First-principles data

When tetragonal Sr₃In₂Cu₂O₅Se₂ (I4/mmm) is calculated with SevenNet-l3i5 (machine-learned potential), the E_f is -1.65 eV/atom.

When orthorhombic Zr₃Bi₂Sb (Cmcm) is calculated with DFT (PBEsol), the E_f is -0.58 eV/atom.

When violarite (FeNi2S4) (Fd-3m) is calculated with DFT (PBEsol), the E_f is -0.50 eV/atom.

When Ti3InN (Pm-3m) is calculated with mBEEF, the E_f is -0.93 eV/atom.

We ran r2SCAN meta-GGA on tetragonal MoPt₄ (I4/m) and found that its E_f is -0.28 eV/atom.

We ran DFT-LDA on C14H12N2S4 (P-1) (remark: doubtful: it includes the strain energy of another functional's geometry) and found that its E_f is -0.04 eV/atom.

We ran optB88-vdW on tetragonal Sr₄CuAuBi₂ (P4/mmm) and found that its E_f is -0.81 eV/atom.

We ran MACE-MPA-0+D3(BJ) (machine-learned potential) on ScAgP2Se6 (P-31c) and found that its E_f is -0.55 eV/atom.

When Ca2AlO4 (I4/mmm) is calculated with DFT (PBEsol), the E_f is -2.83 eV/atom.

When orthorhombic BaCa₂Cd (Cmcm) is calculated with SCAN (remark: doubtful: it includes the strain energy of another functional's geometry), the E_f is -0.22 eV/atom.

When monoclinic TiMo₃W₂PtIr (Pm) is calculated with rMS-RPBEl (remark: doubtful: it includes the strain energy of another functional's geometry), the E_f is -0.22 eV/atom.

When orthorhombic TaRh₂ (Cmcm) is calculated with r2SCAN meta-GGA, the E_f is -0.57 eV/atom.

We ran PET-MAD-S 1.6 (machine-learned potential) on hexagonal La₃RhAl₃Sn₂ (P6̄2m) and found that its E_f is -0.80 eV/atom.

We ran N12 on hexagonal SrPdCu₄ (P6̄m2) and found that its E_f is -0.14 eV/atom.

We ran DFT (PBEsol) on cubic TaMo₂ (Fd3̄m) and found that its E_f is 0.05 eV/atom.

When trigonal ordered Sn₀.₇₅Ge₀.₂₅Se₂ (P3̄m1) is calculated with DFT-LDA (remark: doubtful: it includes the strain energy of another functional's geometry), the E_f is -0.26 eV/atom.

When monoclinic ordered Cu₂SnSe₀.₅S₀.₅Te₂ (Cm) is calculated with PET-OMAD-S (machine-learned potential), the E_f is -0.15 eV/atom.

When Ti3Te4 (P63/m) is calculated with HSE06 hybrid DFT, the E_f is -0.85 eV/atom.

When Mo2Al3 (I4/mmm) is calculated with RPA@r2SCAN, the E_f is -0.09 eV/atom.

When rhombohedral LiRuO₃ (R3̄) is calculated with DFT (PBEsol), the E_f is -1.35 eV/atom.

We ran HSE06 hybrid DFT on Nb7Sn (I4/mmm) and found that its E_f is -0.08 eV/atom.

We ran rVV10 on trigonal Sb₄TeSe₃Cl₄ (P3m1) and found that its E_f is -0.61 eV/atom.

We ran HSE06 hybrid DFT on tetragonal Pd₂AgCu₃ (I4/mmm) (I4/mmm-type order, 56% pairs of dissimilar atoms) (remark: doubtful: it includes the strain energy of another functional's geometry) and found that its E_f is -0.16 eV/atom.

We ran RPA@r2SCAN on rhombohedral Ti₂Zn₃Rh₃ (R3̄m) and found that its E_f is -0.42 eV/atom.